DFT results

[DFT (r2SCAN)] AgAl4Au3 (I4mm): density of states within about 0.4 eV of the Fermi energy = 0.259 states/eV per atom, maximum phonon frequency at Γ (simulation cell) = 326.6 cm⁻¹
[DFT-PBEsol] ordered Pd2Si0.5Ge0.5 (Imma): theoretical bandgap energy = 0.0 eV
[DFT-PBEsol] RhIn2 (I4/mcm): a-axis lattice constant = 6.369 Å, c = 5.780 Å, theoretical density = 9.422 g cm⁻³, mean NN distance = 2.748 Å
[DFT (LDA)] Cu2Na4PSb (Amm2): average electron effective mass = 0.25 m_0